Computed values

DFT-PBEsol gives Zr3PtCu2Al3(10-10) (#189) (thickness t = 11.4 Å) a density of states within about 0.2 eV of the Fermi energy of 0.800 states/eV per atom. DFT-PBEsol gives sodium incorporated on the barium sublattice (Na_Ba) in Rb2BaO2 (#12) (1 out of 7) a total spin magnetic moment of the cell of 1 Bohr magnetons and a largest single-site spin moment (m_max) of 0.085 Bohr magnetons. DFT-PBEsol predicts that gallium incorporated on the silicon sublattice (Ga_Si) (site 2 of 3) in La2Pt3SnSi4 (#21) (1 out of 12) has a density of states within about 0.4 eV of the Fermi energy of 0.325 states/eV per atom. DFT (r2SCAN) predicts that a (10-10) surface slab of Ca6PdBi2 (approximately 7 Å thick, indexed in the ordered unit cell, with Mg on the outermost Ca sites) (remark: doubtful) has a work function φ of 3.8 eV.